Calculated properties

Crystal, Space group, Case, Theory, Result
Na2HCl, No. 123, -, r2SCAN, optical transition energy (median) 8.275 eV
Bi2O2S, Pnnm, -, DD-r2SCANH, optical transition energy (median) 4.951 eV
O3-NaScO2, R-3m, -, PBEsol, optical transition energy (median) 8.076 eV
MgSiO3 post-perovskite, -, P = 3 GPa, PBEsol, optical transition energy (median) 13.00 eV
PbMgSe2, No. 59, -, r2SCAN+rVV10, optical transition energy (median) 3.682 eV
CsGaSe2, No. 71, P = 8 GPa, LDA, optical transition energy (median) 5.505 eV
Ta2O5, No. 12, P = 6 GPa, TM, optical transition energy (median) 6.731 eV
Fr2KGaCl6, No. 225, -, PBEsol, optical transition energy (median) 9.321 eV; polycrystalline Poisson's ratio ν (Hill average) 0.295; polycrystalline longitudinal sound velocity 2.816 km s⁻¹; polycrystalline transverse sound velocity 1.517 km s⁻¹; Debye temperature from elastic constants 161.5 K
CuGaTe2, P-4m2, -, mBEEF, optical transition energy (median) 3.183 eV
MoS2, No. 187, -, mBJ, optical transition energy (median) 4.130 eV
B3 MgTe, -, -, LDA, optical transition energy (median) 4.831 eV
ZnHgV2O7, C2, C2 order with 100% unlike pairs, PBEsol, optical transition energy (median) 5.386 eV
gurimite (Ba3V2O8), -, uniaxial strain ε = +1% along [1-100], LAK, optical transition energy (median) 7.948 eV; energy relative to the unstrained structure 0.257 meV/atom; axial stress under uniaxial loading (tensile positive) 0.743 GPa
SrCuSeF, P4/nmm, -, MS2, optical transition energy (median) 5.761 eV
CdNb2O6, No. 12, -, r2SCAN, optical transition energy (median) 7.632 eV
Rb2GeClBr3, No. 71, in the unit cell of Cs2GeClBr3, PBEsol, optical transition energy (median) 4.943 eV